crystal & space group & functional & result \\
\hline
GaPd4La2Ge3 & P4mm, #99 & r²SCAN & volume 20 Å³/atom \\
Mo2ScO6 & P4_2/mnm, #136 & HSE & volume 11 Å³/atom \\
Mg2Cu3Be & P63/mmc & r²SCAN & density 5.16 g/cm³; energy above competing phases 8 meV/atom; cohesive energy 3.27 eV/atom; states at Fermi level 0.36 per eV per atom \\
HfSnO3 & R-3 & r²SCAN's bands fitted to HSE06's (with spin-orbit coupling) & band gap of the bands used, in HSE06 with spin-orbit coupling 2.90 eV \\